Computed values

Si(100)-2×1 with the dangling bond of every dimer atom saturated by one F, etch step F(g) → F (on the site's own Si), with the surface's Si-Si parted (the first reaction of F• near the Si-Si dimer bond of (*Si)2(*SiF)SiF; biaxially strained by -2%), supercell cross-section 1.14 nm²; r2SCAN+rVV10 (remark: its k-points omit Γ, so the gap may be too wide); energy of the highest occupied state of the initial slab, referenced to vacuum -6.60 eV; slab conduction band minimum (CBM) including surface states, relative to vacuum, before reaction -5.20 eV
α-cristobalite SiO₂(101) with a single-silanol surface concentration of 4.9 × 10¹⁴ cm⁻², reaction O-Al(iBu)2* + H → O-Al(iBu)* + isobutane (ligand's removal by a hydrogen atom; following O-H* + Al(iBu)3 → O-Al(iBu)2* + isobutane; the grafted Al is bonded to one O and one OH of the surface), slab area 1.63 nm² per cell; r2SCAN+rVV10; energy of the slab's highest occupied state with respect to vacuum prior to reaction -5.92 eV; lowest unoccupied orbital energy of the unreacted slab on the vacuum scale -1.64 eV; surface-normal dipole of the simulation cell at the TS minus that of the surface before reaction (positive outwards) 0.21 e Å
bare β-Si3N4(0001), reaction SiH3* → SiH2* + H* (further dissociation; following SiH3(NiPr2) → SiH3* + NiPr2*; the grafted Si is bonded to one N of the surface), slab area 1.50 nm² per cell; r2SCAN+rVV10; energy of the slab's highest occupied state with respect to vacuum prior to reaction -5.35 eV; lowest unoccupied orbital energy of the unreacted slab on the vacuum scale -2.74 eV; surface-normal dipole of the simulation cell at the TS minus that of the surface before reaction (positive outwards) -0.16 e Å
α-Al₂O₃(0001) hydroxylated to 15.3 bridging OH/nm², reaction O-H* + Ti(OEt)4 → O-Ti(OEt)3* + EtOH (first ligand exchange), slab area 1.37 nm² per cell; r2SCAN+rVV10; energy of the slab's highest occupied state with respect to vacuum prior to reaction -5.57 eV; lowest unoccupied orbital energy of the unreacted slab on the vacuum scale -0.60 eV; surface-normal dipole of the simulation cell at the TS minus that of the surface before reaction (positive outwards) -0.13 e Å
hydroxylated monoclinic HfO2(-111), with 2.3 terminal OH and 2.3 bridging OH per nm², reaction O-H* + SiH2Me2 → O-SiHMe2* + H2 (first ligand exchange), 1.31 nm² cell; r2SCAN+rVV10; energy of the slab's highest occupied state with respect to vacuum prior to reaction -7.02 eV; lowest unoccupied orbital energy of the unreacted slab on the vacuum scale -2.18 eV
clean AlN(10-10), reaction Si2H6(g) → SiH3* + SiH3* (dissociative adsorption; SiH3 goes to the N atom and SiH3 to the Al atom) at two top atoms that face each other across a trough (bare Al and bare N), 1.23 nm² cell; r2SCAN+rVV10 (remark: its k-points omit Γ, so the gap may be too wide); energy of the slab's highest occupied state with respect to vacuum prior to reaction -5.84 eV; lowest unoccupied orbital energy of the unreacted slab on the vacuum scale -2.42 eV
bare GaN(10-10), etch step *GaCl2 + Cl2(g) → *GaCl2-Cl + Cl (on 1 N), where Cl is shared with Ga (Cl2 splitting its Cl-Cl bond; once the site has reacted with 2 Cl2), 0.99 nm² cell; r2SCAN+rVV10 (remark: the reference surface relaxed to a lower form; the site starts with other ligands than the equation's); energy of the highest occupied state of the initial slab, referenced to vacuum -6.45 eV; slab conduction band minimum (CBM) including surface states, relative to vacuum, before reaction -4.77 eV
bare bixbyite Y2O3(111), etch step *YCl + HCl(g) → *YCl-Cl + H (on 1 O) (HCl splitting its H-Cl bond; once the site has reacted with 1 HCl), 1.94 nm² cell; r2SCAN+rVV10; energy of the highest occupied state of the initial slab, referenced to vacuum -5.76 eV; slab conduction band minimum (CBM) including surface states, relative to vacuum, before reaction -2.25 eV; μ_⊥(products adsorbed) − μ_⊥(initial surface) per cell, positive toward the vacuum -0.61 e Å